Calculations on a complex of Se substituting for S and C substituting for S (Se_S–C_S) in 2H-molybdenum disulphide (space group P63/mmc, hexagonal) (2H, expt. lattice, q = 0, defect point group C_3v) with hybrid DFT (HSE06) yield an average C–Mo bond length over 3 bonds to the defect C of 2.010 Å.